Computed values

When Al$_{2}$IrCoBe$_{8}$ (P-4m2, tetragonal) (+1% strain applied along the [100] axis) is calculated with PBEsol0 (remark: doubtful: the k-points may have missed a band edge, or a crossing of bands), the calculated smallest direct gap is 1.593 eV.

When Lu2Sc3GaN6 (Pm) is calculated with PET-OMAD-S (machine-learned potential), the formation energy is -1.6 eV/atom.

We ran r2SCAN on FeSbSe (P2$_{1}$/c, monoclinic) ((001) biaxial strain, ε = -2.4%) and found that its electron effective mass is 3.38 m_e.

We ran r2SCAN on SrAg3Al2 (P6/mmm) (-3% uniaxial strain along [0001]) and found that its mean transverse strain is 1.314 %.